First-principles data

Q: What does r2SCAN meta-GGA give for NiSc₂Si₃ (Fmmm, #69)?
A: The reflectivity (450 nm) is 46 %, the reflectivity (550 nm) is 48 %, the reflectivity (633 nm) is 52 % and the reflectivity (650 nm) is 53 %.

Q: What does r2SCAN meta-GGA give for C15 Ni₂Sc?
A: The reflectivity (450 nm) is 57 %, the reflectivity (550 nm) is 62 %, the reflectivity (633 nm) is 71 % and the reflectivity (650 nm) is 72 %.

Q: What does r2SCAN meta-GGA give for B₂Hf₂Ru (P4/mbm, #127)?
A: The reflectivity (450 nm) is 49 %, the reflectivity (550 nm) is 54 %, the reflectivity (633 nm) is 55 % and the reflectivity (650 nm) is 55 %.

Q: What does r2SCAN meta-GGA give for La5CuAg4 (P4/mmm)?
A: The reflectivity (450 nm) is 47 %, the reflectivity (550 nm) is 51 %, the reflectivity (633 nm) is 51 % and the reflectivity (650 nm) is 53 %.

Task: estimate the r2SCAN meta-GGA result for Al₃AuSi₂Sr₃ (P6̄2m, #189).
Answer: reflectivity (450 nm) 52 %, reflectivity (550 nm) 60 %, reflectivity (633 nm) 57 % and reflectivity (650 nm) 57 %

Q: What does r2SCAN meta-GGA give for BaIn₂Pd₂ (I4/mmm, #139)?
A: The reflectivity (450 nm) is 41 %, the reflectivity (550 nm) is 62 %, the reflectivity (633 nm) is 70 % and the reflectivity (650 nm) is 70 %.

Q: What does r2SCAN meta-GGA give for Ca3Pd4Sn2P2 (P-3m1)?
A: The reflectivity (450 nm) is 53 %, the reflectivity (550 nm) is 49 %, the reflectivity (633 nm) is 43 % and the reflectivity (650 nm) is 40 %.

Task: estimate the r2SCAN meta-GGA result for Fe₃Ga₃Mn₂ (Pmmm, #47).
Answer: reflectivity (450 nm) 50 %, reflectivity (550 nm) 54 %, reflectivity (633 nm) 54 % and reflectivity (650 nm) 54 %

Q: What does r2SCAN meta-GGA give for Pt₄Y₂Zn₅ (Fmmm, #69)?
A: The reflectivity (450 nm) is 45 %, the reflectivity (550 nm) is 53 %, the reflectivity (633 nm) is 59 % and the reflectivity (650 nm) is 61 %.

Task: estimate the r2SCAN meta-GGA result for Mg₃Rh₄Sn (P4/mmm, #123).
Answer: reflectivity (450 nm) 50 %, reflectivity (550 nm) 55 %, reflectivity (633 nm) 55 % and reflectivity (650 nm) 56 %

Q: What does r2SCAN meta-GGA give for Ge₆Ir₄Y (I4̄2m, #121)?
A: The reflectivity (450 nm) is 46 %, the reflectivity (550 nm) is 44 %, the reflectivity (633 nm) is 42 % and the reflectivity (650 nm) is 41 %.

Task: estimate the r2SCAN+rVV10 result for AsLa₆S₃Se₂ (C2/m, #12).
Answer: reflectivity (450 nm) 22 %, reflectivity (550 nm) 13 %, reflectivity (633 nm) 21 % and reflectivity (650 nm) 29 %

Task: estimate the r2SCAN meta-GGA result for Pt₂RhSc₅ (Pbam, #55).
Answer: reflectivity (450 nm) 40 %, reflectivity (550 nm) 45 %, reflectivity (633 nm) 51 % and reflectivity (650 nm) 52 %

Task: estimate the r2SCAN meta-GGA result for Ca₂Pd₁₇ (R3̄m, #166).
Answer: reflectivity (450 nm) 57 %, reflectivity (550 nm) 61 %, reflectivity (633 nm) 65 % and reflectivity (650 nm) 65 %

Task: estimate the r2SCAN meta-GGA result for PdRhZr₄ (P4/mmm, #123).
Answer: reflectivity (450 nm) 57 %, reflectivity (550 nm) 60 %, reflectivity (633 nm) 62 % and reflectivity (650 nm) 61 %

Q: What does r2SCAN meta-GGA give for ScPdPtCu (F-43m)?
A: The reflectivity (450 nm) is 47 %, the reflectivity (550 nm) is 50 %, the reflectivity (633 nm) is 58 % and the reflectivity (650 nm) is 59 %.